Calculations on Ta on Al's site in wurtzite AlN (space group P63mc) (charge +2) with HSE06 yield a distance from Ta to N (the 3 nearest N) of 1.93 Å, a stretching force constant between Ta and N (the 3 nearest N) of 21.2 eV/Å², a distance from Ta to N (the 4th nearest N) of 1.95 Å and a stretching force constant between Ta and N (the 4th nearest N) of 18.7 eV/Å².